Computed values

monoclinic ZrO2 (space group P21/c), La on Zr's site next to N on O's site, charge +3, spin 1/2, on the O site with 3 Zr at a mean 2.09 Å, about C1 symmetry, nucleus: Zr with 7 O at 2.02 to 2.30 Å and 1 N at 2.58 Å, 2.58 Å from the atom with the most spin; HSE06 hybrid DFT (remark: the isotropic part is numerically unsure by about 3 MHz; the isotropic part lacks core polarization); isotropic ⁹¹Zr HFCC -11.3 MHz